First-principles data

| Formula | Symmetry | Case | Theory | Remark | Result | experiment |
|---|---|---|---|---|---|---|
| hexagonal LiBaBi (10-10) | P-62m, #189 | t_film = 21.8 Å | PET-OMat-S+D3(BJ) (machine-learned potential) | - | surface energy 0.6 J/m2 | - |
| LiCaP | P-62m | (10-10) surface, 18.0 Å film | HSE06@PBE | - | computed band gap 1.6 eV | - |
| tetragonal ordered Mg0.5Zn0.5O | P4/mmm, #123 | - | GW (G0W0@PBE) | - | computed band gap 3.5 eV | Mg0.5Zn0.5O (alloy): band gap = 4.5 eV (film, metastable solid solution) |
| hexagonal close-packed aluminium (0001) | - | t_film = 11.7 Å | AM05 | doubtful: it includes the strain energy of another functional's geometry | surface energy 0.9 J/m2 | Al (Fm-3m): mean surface energy = 1.14 J/m² (at 23-32% of melting temperature, possibly oxidized surface, void annealing) |
| Si4GeSn3 | P2 | As substituting for Sn (next to 2 Si and 2 Sn), 1 in 12 | DFT (LDA) | - | substitution energy 0.1 eV | - |
| rhombohedral CdMnS2 (11-20) | R3m, #160 | t_film = 8.2 Å | hybrid DFT (HSE06) | not the ground state | net magnetic moment 1.2 μB/atom | - |
| Ti4BNS2 | P-3m1 | neutral Ti vacancy (6-fold site), 32-atom cell | DFT-PBE | - | density of states within about 0.4 eV of the Fermi level 0.421 states/eV per atom | - |
| ordered FeS0.5Te0.5 | - | two-dimensional structure | DFT (LDA) | doubtful | work function 4.8 eV | - |
| monoclinic Pb6S3Se2Te | C2/m, #12 | - | DFT-PBEsol | - | lowest optical phonon at the zone centre (negative if imaginary) 31.24 cm⁻¹ | - |
| monoclinic Ti2Cl3IBr2 | Pm, #6 | - | optB88-vdW | - | volume 27 Å³/atom | - |
| tetragonal VFe2Co | P4/mmm, #123 | - | DFT (r2SCAN) | doubtful | net magnetic moment 1.3 μB/atom | - |
| hexagonal CaFCl | P6_3/mmc, #194 | - | DFT (r2SCAN) | - | formation energy -3.4 eV/atom | - |